hybrid DFT (HSE06) run on corundum (Al₂O₃), pair made of a carbon substitutional on oxygen and a carbon substitutional on oxygen (C_{O}–C_{O}), charge 0, spin 1, about C1 symmetry, nucleus: O with 4 Al at 1.83 to 2.06 Å, 3.48 Å from the atom with the most spin finished: net p-electron spin within the atom's projector augmented-wave sphere = 0.015 electrons
hybrid DFT (HSE06) run on monoclinic HfO₂ (P2₁/c), pair made of a carbon substitutional on oxygen and a tantalum substitutional on hafnium (C_{O}–Ta_{Hf}), charge 0, spin 1/2, on the O site with 4 Hf at a mean 2.20 Å, about C1 symmetry, nucleus: O with 3 Hf at 2.04 to 2.15 Å, 2.9 Å from the atom with the most spin (remark: this charge is never the stable one) finished: net p-electron spin within the atom's projector augmented-wave sphere = 0.020 electrons
hybrid DFT (HSE06) run on ordered Hf₀.₅Zr₀.₅O₂ (Pc), pair made of a lanthanum substitutional on hafnium and a titanium substitutional on hafnium (La_{Hf}–Ti_{Hf}), polar orthorhombic phase, Hf and Zr in alternate (001) planes, charge 0, spin 1/2, about C1 symmetry, nucleus: O with 2 Hf at 2.05 to 2.13 Å and 1 Zr at 2.18 Å, 2.68 Å from the atom with the most spin (remark: a lower, rearranged state exists) finished: net p-electron spin within the atom's projector augmented-wave sphere = 0.033 electrons
hybrid DFT (HSE06) run on wurtzite AlN (P6₃mc), gold substitutional on aluminum (Au_{Al}), charge +2, spin 1, about C3v symmetry, nucleus: N with 4 Al at 1.91 to 2.13 Å, 3.03 Å from the atom with the most spin finished: net p-electron spin within the atom's projector augmented-wave sphere = 0.018 electrons
hybrid DFT (HSE06) run on wurtzite GaN (P63mc), Ca on Ga's site next to Cd on Ga's site, charge -1, spin 1/2, about Cs symmetry, nucleus: N with 3 Ga at 1.90 to 1.91 Å and 1 Cd at 2.16 Å, 3.34 Å from the atom with the most spin, mean of 2 alike finished: net p-electron spin within the atom's projector augmented-wave sphere = 0.026 electrons
hybrid DFT (HSE06) run on alpha-quartz SiO2 (P3221), Bi on Si's site, charge 0, spin 1/2, about C1 symmetry, nucleus: O with 1 Si at 1.61 Å and 1 Bi at 2.02 Å, 3.38 Å from the atom with the most spin finished: net p-electron spin within the atom's projector augmented-wave sphere = 0.090 electrons
hybrid DFT (HSE06) run on monoclinic ZrO₂, gallium substitutional on zirconium (Ga_{Zr}), charge +2, spin 3/2, about C1 symmetry, nucleus: O with 3 Zr at 2.06 to 2.14 Å, 4.72 Å from the atom with the most spin (remark: a lower, rearranged state exists) finished: net p-electron spin within the atom's projector augmented-wave sphere = 0.056 electrons
hybrid DFT (HSE06) run on cubic Y₂O₃ (Ia-3), pair made of a nitrogen substitutional on oxygen and an yttrium vacancy (N_{O}–V_{Y}), charge -3, spin 1/2, on the Y site with 6 O at a mean 2.28 Å, about C1 symmetry, nucleus: O with 4 Y at 2.23 to 2.43 Å, 2.87 Å from the atom with the most spin finished: net p-electron spin within the atom's projector augmented-wave sphere = 0.013 electrons